[r²SCAN+rVV10] CuCoCr2Te6 [P3m1]: formation energy = -0.27 eV per atom
[r²SCAN+rVV10] LaAg3SnO5 [I4/mmm]: formation energy = -1.44 eV per atom
[r2SCAN meta-GGA] Th2TiNbSb2 [Immm]: formation energy = -0.64 eV per atom
[r²SCAN+U] rutile CrO2 [P42/mnm]: formation energy = -2.08 eV per atom; vs lab value: formation enthalpy = -582 kJ/mol, or -2.01 eV/atom (298 K)
[r2SCAN meta-GGA] Sr8CaAu6O12 [C2/m]: formation energy = -2.06 eV per atom
[r2SCAN meta-GGA] InVO4 [Pnc2]: formation energy = -2.22 eV per atom
[r²SCAN+rVV10] Ca2PbSnPo3Te [Pmmm]: formation energy = -0.97 eV per atom
[r²SCAN+rVV10] W3RhP2 [Pmmn]: formation energy = -0.38 eV per atom
[r²SCAN+rVV10] Ti4VTe4 [I4/m]: formation energy = -0.75 eV per atom
[r²SCAN+rVV10] BiRu2O5 [P-1]: formation energy = -1.20 eV per atom
[r²SCAN+rVV10] BaTh2P2Se2 [I-4]: formation energy = -1.80 eV per atom
[r2SCAN meta-GGA] SrMnO2 [Pna21]: formation energy = -2.38 eV per atom
[r²SCAN+rVV10] CaY2Te4 [Fd-3m]: formation energy = -1.66 eV per atom
[r²SCAN+rVV10] HfO(NO3)2 [I-4]: formation energy = -1.25 eV per atom
[r2SCAN meta-GGA] SrSnNbN3 [P2/c]: formation energy = -0.89 eV per atom
[r2SCAN meta-GGA] In2C [P-3]: formation energy = 0.05 eV per atom